DFT results

[r2SCAN meta-GGA] MnNi7 (Fm-3m), interstitial Zn (remark: with one Ni atom pushed out of its site, with the framework broken): binding energy of one added Zn atom = -3.89 eV
[r2SCAN meta-GGA] Cr₅N₆ (No. 193), point defect Znᵢ (remark: may include the filling of a band): binding energy of one added Zn atom = -0.88 eV, voltage for one added Zn atom = -0.44 V
[r2SCAN meta-GGA] MgMo2O7 (P21/c), interstitial Zn (remark: with the framework broken): binding energy of one added Zn atom = -0.94 eV
[r2SCAN+rVV10] SmCsSiS₄ (No. 19), point defect Znᵢ (remark: 4f moments left out): binding energy of one added Zn atom = -1.99 eV, voltage for one added Zn atom = -1.00 V, volume that one added Zn atom takes up = 31.6 Å³, change of the cell's net moment with one Zn atom added = 0.00 μB
[r2SCAN meta-GGA] Mg₂C₃ (magnesium sesquicarbide) (No. 12), point defect Znᵢ (remark: with the framework broken): binding energy of one added Zn atom = -4.93 eV
[r2SCAN meta-GGA] NiTiY (No. 129), point defect Znᵢ: binding energy of one added Zn atom = -0.75 eV, voltage for one added Zn atom = -0.37 V, volume that one added Zn atom takes up = 12.0 Å³, change of the cell's net moment with one Zn atom added = 0.00 μB
[r2SCAN meta-GGA] GaNi₁₅Mn₄ (No. 123), point defect Znᵢ (remark: with one Ni atom pushed out of its site, with the framework broken): binding energy of one added Zn atom = -2.83 eV